First-principles data

LAK on r²SCAN geometries run on a-InGaZnO4 (cooling rate 3 K/ps), Ga atom (bonded to 5 O; 3.95 Å from the defect) at an O vacancy (charge +2; the missing O was bonded to 1 In, 1 Ga and 1 Zn; nearest metals Zn at 2.3 Å, Zn at 2.8 Å, Ga at 3.0 Å, Ga at 3.0 Å and In at 3.2 Å) (remark: such values missed their lab check; a learned potential made the glass) finished: ⁷¹Ga quadrupolar coupling constant C_Q = -12.2 MHz
RPBE run on isolated Cu adatom on Ta(110) under 3% biaxial compressive strain (remark: not checked against measurements) finished: Ed (hopping, easiest direction) = 0.271 eV
HSE06-D3(BJ)//r²SCAN+rVV10 run on amorphous-phase HfOF2, reaction Hf* + 4 F* + 2 Al(CH3)3(g) → Hf vacancy + HfF2(CH3)2(g) + 2 AlF(CH3)2(g) at a top Hf atom (originally bonded to 6 F), 1.39 nm² supercell (remark: r2SCAN+rVV10 missed its lab check on which materials etch; one site of one small amorphous model) finished: overall reaction energy, normalised to the number of atoms removed = 2.91 eV
PBEsol on HSE06 geometries run on c-Si, point defect Cu_Si, charge -2, spin 1/2, about Cs symmetry, nucleus: Si with 4 Si at 2.34 to 2.36 Å, 5.81 Å from the atom with the most spin (remark: the isotropic part lacks core polarization) finished: ²⁹Si Fermi contact term = -9.83 MHz, b(²⁹Si) (A∥ = a + 2b) = -2.17 MHz